Simulation summary

HSE06 ΔSCF on r²SCAN+rVV10 geometries run on SiO2(101) (α-cristobalite, single SiOH: 4.9 nm⁻²), N atom (in C6H20Hf2N3O3; bonded to 2 C and Hf; one of 3 alike) of the adsorbed product of the step Hf-O-H* + Hf(NMe2)4 → Hf-O-Hf(NMe2)3* + HNMe2 (earlier: HfCl4 binds at O-H and loses Cl as HCl, then H2O replaces the grafted group's Cl with OH, releasing HCl (three times)), coverage 0.61 per nm² (remark: not checked against measurements; the product may have lower forms) finished: N 1s XPS peak shift in binding energy, with N bonded to 2 C and one Hf in vapor-phase Hf(NMe2)4 set to zero = -0.06 eV
ωB97X-D3(BJ) run on the gas-phase oxidative addition MoI4 + SiH4 → MoH(SiH3)I4 finished: Mo Hirshfeld charge (first reactant) = 0.34 e, bond distance d(Si–H) (reactant 2, reacting bond) = 1.48 Å, MBO(Si–H) for the reacting bond in the second reactant = 0.96, q_Hirshfeld(Si) in reactant 2 = 0.29 e
r²SCAN+rVV10 run on a free-standing (01-12) film of 8 cation layers cut from α (corundum, R-3c) Ga2O3, indexed on a 5.0 × 5.0 × 13.4 Å cell, with 1 HF taken up on each face per 27 Å² cell (remark: not checked against measurements) finished: surface relaxation of the metal-layer spacing d_1,2 compared with the bulk crystal (first layer outermost, mean of both surfaces) = -0.3 %, surface relaxation of the metal-layer spacing d_2,3 compared with the bulk crystal (first layer outermost, mean of both surfaces) = 0.7 %, surface relaxation of the metal-layer spacing d_3,4 compared with the bulk crystal (first layer outermost, mean of both surfaces) = -0.3 %, surface relaxation of the metal-layer spacing d_4,5 compared with the bulk crystal (first layer outermost, mean of both surfaces) = -0.2 %
optB88-vdW//rev-vdW-DF2 run on bond-breaking step that turns adsorbed CH2CN into adsorbed CHCN plus hydrogen adatom on N/Ti-terminated TiN(100) (remark: the same calculation in rev-vdW-DF2 missed its lab check) finished: forward activation barrier from the adsorbed reactant = 1.84 eV
one-shot HSE06 on r²SCAN+rVV10 orbitals and geometries run on a free-standing (111) film of 5 cation layers cut from polar orthorhombic (Pca21) ZrO2, polar axis c, with 1 × (O replaced by N on the positive face and H⁺ added on the negative face) per 46 Å² cell (remark: not checked against measurements; sensitive to the arrangement of H; the k-mesh can miss a band edge) finished: electron affinity from the bulk CBM at the positive polar surface = 1.99 eV, depth of the bulk conduction band minimum below the vacuum level of the negative polar face = 1.58 eV
RPBE run on Ge, substitutional sulfur impurity (S_Ge), at the measured lattice, charge +2, Td symmetry finished: S–Ge separation averaged over 4 neighbours of the defect's sulfur atom (64-site supercell, single-k-point sampling) = 2.516 Å
HSE06 on r²SCAN geometries run on amorphous In2O3, O atom (bonded to 3 In; 3.07 Å from the defect) (the higher in coupling of 2 such) at an O vacancy holding one H (charge +1; as H on metal; the missing O was bonded to 4 In; nearest metals In at 1.9 Å, In at 2.2 Å, In at 2.3 Å, In at 2.5 Å and In at 3.7 Å) (remark: such values missed their lab check; a learned potential made the glass) finished: C_Q(¹⁷O) = 5.82 MHz
PBE0-D3(BJ)/SMD//B3LYP-D4 run on reaction H3PO4 + SiH3(OH) → H2O + P(O)(OH)2(OSiH3) in aqueous solution, undissociated molecules at 1 mol/L in pure water, no explicit solvent (remark: checked against only a few measurements) finished: ΔG of reaction (25 °C) = 2.3 kJ/mol
ωB97X-D3(BJ) run on exchange reaction Co(CH2CHCH2)(CO)3(g) + SiH2Cl2(g) → CoCl(CO)3(g) + SiH2ClCH2CHCH2(g) finished: ΔS‡(298 K, 1 bar) from separated reactants on the triplet surface = -139.9 J/(mol K), zero-point energy contribution to the activation enthalpy relative to the separated reactants on the triplet pathway = -8.5 kJ/mol
PBE0-D4//rev-vdW-DF2 run on solid Cu(C15H21N2)2 (C15H21N2 has SMILES CN=C(C=C(C)[N-]CC(C)C)c1ccccc1), molecular crystal, space group C2/c, 2 formula units per primitive cell (remark: the same calculation in rev-vdW-DF2 missed its lab check on differences between like compounds; melting and decomposition are ignored; this method overstates metal-organics' vapor pressures, on average over tenfold) finished: log10(p_vap/Pa) at 25 °C = -4.8, log10(p_vap/Pa) at 150 °C = 2.9, log10(p_vap/Pa) at 200 °C = 4.9, log10(p_vap/Pa) at 250 °C = 6.4, equilibrium sublimation temperature at p = 1 Torr = 405 K
r2SCAN run on amorphous In-Ga-Zn-O (In:Ga:Zn = 4:2:3), O atom (bonded to 1 In, 1 Ga and 1 Zn at 1.95 to 2.11 Å), defect-free, quenched sample 1 (remark: such values missed their lab check; a learned potential made the glass) finished: C_Q(¹⁷O) = 4.29 MHz, EFG tensor asymmetry = 0.36
r2SCAN run on amorphous InGaZnO4 with a low mass density of 5.24 g cm⁻³, O atom (bonded to 3 In and 1 Ga; to 3 In without the defect; 2.60 Å from the defect) at interstitial H (charge -1; as H on metal; nearest metals In at 1.8 Å, In at 1.9 Å, Zn at 2.6 Å, Ga at 2.8 Å and In at 3.4 Å) (remark: such values missed their lab check; a learned potential made the glass; usually not the lowest form at this charge; includes a lasting rearrangement of the glass) finished: C_Q(¹⁷O) = 2.93 MHz, EFG tensor asymmetry = 0.65
r²SCAN+rVV10 run on Gd-substituted wurtzite GaN (16.7% cation-site substitution), (0001) film at 0% biaxial strain, one quasi-random Ga40Gd8N48 cell finished: effective CN of Ga = 4.0, average bond length lav of Ga = 1.960 Å, effective CN of Gd = 4.0, average bond length lav of Gd = 2.244 Å, effective CN of N = 3.7, average bond length lav of N = 1.978 Å
PBE0-D3(BJ)/SMD//B3LYP-D4 with no outer waters run on aqueous conversion of [Fe(C3H2O4)(H2O)4]⁺ (octahedral, sextet, ligand bound by 2 carboxyl O) to [Fe(C3H3O4)(OH)(H2O)4]⁺ (octahedral, sextet, ligand bound by 1 carboxyl O, protonated at carboxyl O), balanced by liquid water; ligand, in any protonation state: malonate (remark: not checked against measurements) finished: ΔG° at 25 °C = 19.7 kJ/mol
RPBE on r²SCAN+rVV10 geometries run on one Zn atom on free-standing pristine hexagonal bilayer SiO2 (remark: not checked against measurements) finished: penetration barrier through the sheet from the landing site = 1.65 eV
HSE06 run on an interstitial O2 molecule in amorphous In-Ga oxide (In:Ga = 1:5), at a site beside a void where it rests at charge 0 as a triplet O2 molecule, with O bonded to no metal, and O bonded to no metal, Fermi level at the conduction band minimum, against O2 gas (remark: a learned potential made the glass; not checked against measurements, and a related check on crystals missed; without dispersion; one site in one model) finished: formation energy in charge state 0 = 1.22 eV
ωB97M-V//ωB97X-D3(BJ) run on gas-phase dissociation SnCl3(OPh)⁺ → SnCl3⁺ + OPh (remark: not checked against measurements) finished: dissociation energy D_0 = 2.86 eV
HSE06 run on regular Si atom (as a self-trapping site) near the interface of monoclinic HfO2(001) on amorphous SiO2, 0.6 Å into the amorphous SiO2 from interface 1, at a site bonded to 4 O (remark: one site in one model; a metastable level; the carrier is trapped on other atoms nearby; this method missed its lab check; includes rebonding) finished: vertical +1→0 transition level above the VBM of monoclinic HfO2 = 2.91 eV, reorganization energy in the final charge state, q = +1 → 0 = 1.94 eV, mass-weighted structural difference between the equilibrium geometries in charge states +1 and 0 = 5.2 amu^½ Å
scalar-relativistic PBE0 run on an isolated pair of neutral Fe and Pt atoms, lowest electronic state found, head-on collision, by centre-of-mass energy (remark: not checked against measurements) finished: closest-approach distance at 300 eV = 0.859 Å, closest-approach distance at 1000 eV = 0.648 Å, closest-approach distance at 3000 eV = 0.4714 Å
PBEsol run on In at the (10-11)[1-210] symmetric tilt grain boundary of hcp Ru, one solute atom per 0.66 nm² (remark: the same calculation in r2SCAN missed its lab check) finished: ΔE_seg for the most stable segregation site, bulk Ru substitutional reference (negative = attractive) = -0.35 eV
r2SCAN run on B-substituted wurtzite AlN (4.17% cation-site substitution), (0001) film at 0% biaxial strain, one quasi-random Al46B2N48 cell (remark: not checked against measurements) finished: unit-cell dimension a = 3.086 Å, unit-cell parameter c = 4.946 Å
CCSD(T)//ωB97X-D3(BJ) run on electron-induced fragmentation of gas-phase AuS into S⁺, a neutral gold atom and 2 outgoing electrons (remark: not checked against measurements; includes a large, rough spin-orbit shift) finished: thermodynamic threshold (T = 0 K) = 12.91 eV
PBE0-D3(BJ) run on gas-phase reaction [V(SH)4]2 → 2 V(SH)4 (remark: not checked against measurements; a ground state's spin is unsure) finished: dissociation enthalpy ΔH at 298 K = 96.4 kJ/mol, ΔS_rxn at 298 K and 1 bar = 213 J/(mol K)
PBE0-D3(BJ)//ωB97X-D3(BJ) run on dissociative ionization of gas-phase IrO2H2 by electron impact to give Ir(O)H2⁺ + O + 2e⁻ (remark: not checked against measurements) finished: thermodynamic threshold (T = 0 K) = 13.78 eV
rev-vdW-DF2 run on Ti in place of one Ru atom 2.1 Å below the Al/Ru-terminated RuAl(110) surface (remark: this method missed its lab check on pure metals) finished: energy to replace one ruthenium atom with titanium using the elemental solids as reservoirs = -1.09 eV, E_seg (vs. equivalent site 4.2 Å deep, negative when this site is preferred) = -1.03 eV
PW6B95-D3(BJ)//ωB97X-D3(BJ) run on reactant complex of the gas-phase reaction Hf(MeCp)2(CH3)2 + HOSiH2OSiH2OH → Hf(OSiH2OSiH2OH)(MeCp)2(CH3) + CH4, singlet; second reactant: a molecular model of a pair of neighbouring silanols; surface modeled: silica (remark: not checked against measurements) finished: enthalpy relative to the separated reactants at 298 K = -30.5 kJ/mol
TASK on r²SCAN geometries run on R3m phase of InGaZnO4 with zirconium impurities occupying 6.25% of the indium lattice sites (7.7×10²⁰ per cm³), crystal with Ga and Zn in separate layers, periodic array of neutral dopants, at the undoped r2SCAN lattice, no spin-orbit coupling (remark: not checked against measurements) finished: number of free electrons per dopant atom = 1
PBE0-D3(BJ)//ωB97X-D3(BJ) run on gas-phase dissociative electron attachment e⁻ + Mo(NtBu)(NH2)2 → Mo(NH2)2 + NtBu⁻ (remark: not checked against measurements; a ground state's spin is unsure) finished: thermodynamic threshold (T = 0 K) = 3.99 eV
HISS + transition-state theory with r²SCAN prefactors run on an O vacancy in amorphous In-Ga-Zn oxide (In:Ga:Zn = 2:3:1), 174-atom sample no. 8 (remark: a learned potential made the glass; not checked against measurements; the highest saddle's energy is only estimated; corrected for the glass's own relaxation) finished: lg(D / cm² s⁻¹) at 100 °C, Fermi level at EC, with trapping at charge 0 = -21.8, lg(D / cm² s⁻¹) at 200 °C, Fermi level at EC, with trapping at charge 0 = -17.4, lg(D / cm² s⁻¹) at 300 °C, Fermi level at EC, with trapping at charge 0 = -14.6, lg(D / cm² s⁻¹) at 400 °C, Fermi level at EC, with trapping at charge 0 = -12.5
ωB97M-V//PBE0-D3(BJ) run on gaseous AuMe3(CO) finished: ground-state spin multiplicity = 1
r²SCAN-D4//ωB97X-D3(BJ) run on Br⁻ formation from gaseous CF2Br by electron-induced ion-pair dissociation, leaving CF2⁺ (remark: not checked against measurements) finished: thermodynamic threshold (T = 0 K) = 9.52 eV
transition-state theory on r²SCAN+rVV10 run on a-Si3N4 with 4.3 NH2/nm² and 4.3 NH/nm², HfCl4 adsorbed on a full inhibitor layer of trichloro(propyl)silane (bound by Si(nPr)Cl3 + H* → SiC3H7Cl2* + HCl; 2.6 per nm²), 1.16 nm² cell (remark: not checked against measurements; one patch of a glass that a learned potential made; the slab has a lower form; with estimated vibrations) finished: Arrhenius activation energy of molecular desorption at 250 °C = 0.66 eV, log10 of the desorption prefactor of the molecularly adsorbed species in s⁻¹ at 250 °C = 18.8, log10 of the molecular desorption rate constant in s⁻¹ at 150 °C = 11.0, log10 of the molecular desorption rate constant in s⁻¹ at 250 °C = 12.5